Crystal & Space group & Case & Method & Remark & Result \\
\hline
Mo(110)/Rh(111) bcc/fcc interface & - & listed from the bottom up, matched at 5:6 surface cells, strained by up to 2.2%, each crystal's close-packed rows turned from the last one's by 19° & r2SCAN & this method missed its lab check; an idealized interface; it has moments that may be an artifact & W$_{ad}$ of the Mo/Rh interface with Mo below 4.82 J/m² \\
Gd-doped wurtzite GaN with Gd on 16.7% of cation sites & - & (0001) film at 0% biaxial strain, one quasi-random Ga40Gd8N48 cell & PBEsol & the same calculation in r2SCAN+rVV10 missed its lab check & high-frequency dielectric constant perpendicular to the c axis 6.41; electronic dielectric constant along [0001] 6.53 \\
gas-phase dissociative electron attachment e⁻ + Hacnac → CH3C(O)CHC(CH3)NH⁻ + CH3 & - & parent molecule: 4-methylamino-3-penten-2-one & ωB97M-V//ωB97X-D3(BJ) & not checked against measurements & thermochemical reaction threshold ΔE(0 K) 1.03 eV \\
CH3CH2CH2C adsorbed on Co(0001) & - & - & RPBE//rev-vdW-DF2 & the same calculation in rev-vdW-DF2 missed its lab check & formation energy (reference species: CH$_{4}$(g), H$_{2}$(g)) 3.80 eV \\
the gas-phase dissociative electron attachment e⁻ + CHBr3 → CHBr2 + Br⁻ & - & - & ωB97M-V//ωB97X-D3(BJ) & not checked against measurements & thermochemical reaction threshold ΔE(0 K) -0.74 eV \\
Si (silicon) & - & C substitutional paired with an As substitutional, in its lowest form at each charge & DD-r²SCAN & the pair may not be bound & algebraically smallest eigenvalue of P$_{ij}$, the elastic dipole tensor, in the 0 charge state (positive if the crystal expands) -15.1 eV; P$_{2}$ (q = 0), elastic dipole tensor eigenvalue with P$_{1}$ ≤ P$_{2}$ ≤ P$_{3}$ (positive for expansion) -15.1 eV; largest eigenvalue of the defect force-dipole tensor at charge 0 (positive when the defect expands the lattice) 1.1 eV \\
amorphous In2O3 & - & O atom (bonded to 4 In; 3.43 Å from the defect) at an O vacancy holding one H (charge -1; as H on metal; the missing O was bonded to 3 In; nearest metals In at 1.8 Å, In at 1.9 Å, In at 2.2 Å, In at 3.5 Å and In at 3.5 Å) & LAK on r²SCAN geometries & such values missed their lab check; a learned potential made the glass; it may ionize in a larger cell; metals trap two of the electrons, and in HSE06 such forms are almost never as stable as charge +1 & ¹⁷O C_Q 1.88 MHz \\
combined attack of HF and H$_{3}$O⁺ on B(OH)$_{2}$–OSi(OH)$_{3}$ with B–O bond rupture in water (molecular model of borosilicate glass) & - & 3 further explicit waters, etchant at 1 mol/L, its parts already together, associative path & ωB97M-V/SMD//B3LYP-D4 & this method missed its lab check & product complex (PC) electronic energy relative to infinitely separated reactants -52.6 kJ/mol \\
an isolated pair of neutral Cd and Bi atoms & - & lowest electronic state found, relative to the separate atoms & scalar-relativistic LDA & not checked against measurements; lacks spin-orbit coupling, which matters here & interaction energy at a separation of 1.2 Å 142.7 eV; interaction energy at a separation of 1.3 Å 92.53 eV; interaction energy at a separation of 1.4 Å 59.87 eV; interaction energy at a separation of 1.5 Å 38.81 eV; interaction energy at a separation of 1.6 Å 25.12 eV; interaction energy at a separation of 1.8 Å 10.25 eV \\
clean (110) facet of W & - & dicarbonyl(methylcyclopentadienyl)(nitrosyl)molybdenum adsorbed on a full inhibitor layer of acetic acid (bound by AcOH → C2H3O2* + ½ H2; 7.4 per nm²), less one molecule per cell,, 1.48 nm² cell, gas at 10 Pa & transition-state theory on optB88-vdW//r²SCAN+rVV10 & not checked against measurements; with estimated vibrations & log10 of the equilibrium site occupancy (fraction of sites) by the intact molecule at 250 °C, neglecting reactions -8.8 \\
the gas-phase dissociation PBr2 → PBr + Br & - & - & ωB97M-V//ωB97X-D3(BJ) & not checked against measurements & D_0 2.66 eV \\
isolated system of one neutral beryllium atom and one neutral tellurium atom & - & lowest electronic state found, relative to the separate atoms & scalar-relativistic r²SCAN & not checked against measurements & interaction energy at a separation of 1.5 Å 3.661 eV; interaction energy at a separation of 1.6 Å 1.123 eV; interaction energy at a separation of 1.8 Å -1.592 eV; interaction energy at a separation of 2 Å -2.433 eV \\
Mg segregant at the N-terminated Cu(111)/TiN(111) coincidence interface & - & substituting on the most compressed Cu site, one solute atom per 0.66 nm², matched at 4:3 surface cells, rotated by 30°, TiN strained by -2.4% and -2.4% & r2SCAN & not checked against measurements; an idealized interface, with no sites tried inside the TiN; the two sides sheared, so it depends on the coverage & segregation energy relative to a substitutional site in bulk Cu (negative = favorable segregation) -0.12 eV \\
bare NiAl(110) & - & N atom (bonded to 2 C and Ti, and to Al of the surface; one of 2 alike) of intact adsorbed Ti(NMe2)4, coverage 1.08 per nm² & RPBE ΔSCF on r²SCAN+rVV10 geometries & not checked against measurements & XPS chemical shift of N 1s relative to nitrogen bonded to 2 C and Ti in gaseous tetrakis(dimethylamido)titanium, corrected by adding the adsorbate-free substrate's work function 0.11 eV \\
hydroxylated m-ZrO$_{2}$(-111) surface (4.5 bridging OH/nm²) & - & reaction Ru(dmbd)(CO)3 → RuC9H10O3* (in which its C bonds to the surface's O; Ru(dmbd)(CO)3 = tricarbonyl(2,3-dimethylbutadiene)ruthenium), 1.33 nm² cell, gas at 10 Pa & transition-state theory on optB88-vdW//r²SCAN+rVV10 & r2SCAN+rVV10 missed its lab check on sticking probabilities; the product can fall back, so it assumes a further step that takes 1 s; with estimated vibrations & log10(net TOF / s⁻¹) at 150 °C, without competing reactions -9.4; log10(net TOF / s⁻¹) at 250 °C, without competing reactions -10.7; log10(net TOF / s⁻¹) at 350 °C, without competing reactions -11.6; log10(net TOF / s⁻¹) at 450 °C, without competing reactions -12.3 \\
MgO & Fm-3m & interstitial H next to interstitial H, charge 0 & r2SCAN & - & Bader partial charge q on one oxygen atom lying 1.6 Å from the defect center -1.51 e; Mg Bader charge (mean of 3 atoms, 1.9 Å from defect centre) 1.66 e; O Bader charge (mean of 3 atoms, 2.4 Å from defect centre) -1.66 e; Bader partial charge q on one magnesium atom lying 2.6 Å from the defect center 1.67 e; Mg Bader charge (mean of 3 atoms, 2.9 Å from defect centre) 1.66 e; O Bader charge (mean of 3 atoms, 3.1 Å from defect centre) -1.67 e \\